Computed values

HSE06 on r2SCAN geometries gives an O atom (neighbours Ga at 1.89 Å (which has 5 O), Zn at 1.99 Å (5 O), In at 2.07 Å (3 O); 2.92 Å from the defect) at an O vacancy holding one H (charge 0; as H on metal; the missing O was bonded to 1 In and 2 Ga; nearest metals Ga at 1.8 Å, Ga at 2.0 Å, In at 2.5 Å, In at 2.6 Å and Ga at 3.5 Å) in amorphous In-Ga-Zn oxide (In:Ga:Zn = 2:3:1) (remark: not checked against measurements; a learned potential made the glass; it may ionize in a larger cell; this form is never the stable one in HSE06) an isotropic component of the ¹⁷O hyperfine tensor of -70.9 MHz, a principal ¹⁷O hyperfine coupling constant of smallest magnitude of -63.1 MHz, a ¹⁷O hyperfine coupling Ayy (intermediate-magnitude principal value) of -63.6 MHz and a principal value of A(¹⁷O) with the largest magnitude of -86.0 MHz.